{"compound": "clean (100)-oriented TiN surface", "system": "surface Ti atom (bonded to 5 N, and to N of the adsorbate; 0.1 Å below the adsorbate-free surface's top heavy atom; one of 2 alike) beside intact adsorbed SiMe2(NMe2)2, coverage = 0.86/nm2", "method": "r2SCAN ΔSCF on r2SCAN+rVV10 geometries", "remark": "its lab check passed, but had no case like this", "initial-state contribution to the Ti 2p3/2 core-level shift relative to the substrate peak [eV]": 0.26}